First-principles data

According to r²SCAN, BaRuSn3 (space group I4mm, no. 107) has a Ba 5p orbital occupancy per atom of 6.0, a centroid of the occupied Ba 5p PDOS (E_F = 0) of -13.40 eV, a Ru 4d orbital occupancy per atom of 7.7, a centroid of the occupied Ru 4d PDOS (E_F = 0) of -1.77 eV, a Sn 5s orbital occupancy per atom of 1.5 and a centroid of the occupied Sn 5s PDOS (E_F = 0) of -7.07 eV.